First-principles data

Task: estimate the r2SCAN meta-GGA result for tetragonal AlInZnS₄ (I-4) (remark: signs depend on the cell's orientation).
Answer: d14 coefficient 5.9 pC/N, d15 coefficient 2.1 pC/N, d31 coefficient 1.8 pC/N and d36 coefficient 7.8 pC/N

Task: estimate the r2SCAN meta-GGA result for hexagonal AlCa₃Na₃P₄ (P6₃mc) (T = 300 K).
Answer: phonon frequency below which 50% of the heat is carried for a grain size of 100 nm 53 cm⁻¹ and phonon frequency below which 90% of the heat is carried for a grain size of 100 nm 198 cm⁻¹